substitutional Al on an Hf site near the amorphous HfO2/amorphous Al2O3 interface, 1.1 Å from interface 2 in a-HfO2, coordinated by 6 O by r2SCAN (remark: one site in one model; shallow levels aren't counted; includes a wider rearrangement of the stack) => stable charge state at the VBM of amorphous HfO2 1 e, equilibrium charge state at EF = EC in a-HfO2 -1 e
O vacancy with Mg in place of Hf beside it near the interface of amorphous HfO2 on amorphous SiO2, z = 0.3 Å into amorphous HfO2, with z = 0 at interface 1 by HSE06 (remark: one site in one model; shallow levels aren't counted) => stable charge state at the VBM of amorphous HfO2 0.00 e, equilibrium charge state at EF = EC in a-HfO2 -2 e